Computed values

compound  symmetry  system  functional  remark  result
BiTeSe4  P-1  sheet, 2 layers  rVV10  -  mean distance to the closest neighbouring atom 2.863 Å
hexagonal V-W compound V2W  P63/mmc  -  MACE-MPA-0 (machine-learned potential)  without LO-TO splitting  highest optical phonon frequency at Γ 262 cm-1